r2SCAN+rVV10 gives Ba2SrI6 (space group Immm, orthorhombic) a ΔEf of -2.00 eV atom⁻¹.
r²SCAN gives K2GeO3 (space group Cmc21) a ΔEf of -1.92 eV atom⁻¹.
GGA-PBEsol predicts that ThGaGe (space group P-6m2, hexagonal) has a ΔEf of -0.59 eV atom⁻¹.
r²SCAN gives Mg3GaH (space group Pm-3m, cubic) a ΔEf of -0.03 eV atom⁻¹.
r²SCAN predicts that Sr6GaGe (space group R-3) has a ΔEf of -0.26 eV atom⁻¹.
r2SCAN+rVV10 predicts that β-BiI (space group C2/m) has a ΔEf of -0.33 eV atom⁻¹. When BiI (C2/m) is measured, the formation enthalpy is -13.33 kcal/mol (298 K).
r²SCAN gives LiBaHSe (space group P4/nmm) a ΔEf of -1.40 eV atom⁻¹.
r²SCAN predicts that CsLiMnS2 (space group I-4m2, tetragonal) has a ΔEf of -1.42 eV atom⁻¹.